formula  space group  theory  DOS(EF) (with SOC) [per eV per atom]
tetragonal Sn2IrRhSr  P4/nmm  r2SCAN  0.46